Calculated properties

monoclinic Ba1 N6 [P2_1/m], nitrogen-site vacancy (VN), Wyckoff position 2e at (0.78, 0.25, 0.58) / HSE06 hybrid DFT (remark: From another starting structure this defect rearranged the whole cell, so a lower form exists, its energies are upper limits, and its levels may be wrong) / trap level Et − Ev (0/+) 3.61 eV / trap depth Ec − Et (0/+) 1.48 eV / trap level Et − Ev (-/0) 5.05 eV / trap depth Ec − Et (-/0) 0.04 eV